Task: estimate the DD-RSH-CAM result for Gd at the Hf position (GdHf) in monoclinic hafnium(IV) oxide in P21/c (remark: this method missed its lab check; 4f levels left out).
Answer: charge-state transition level (+/-) referenced to the VBM 1.51 eV and charge-state transition level (+/-) under the CBM 5.28 eV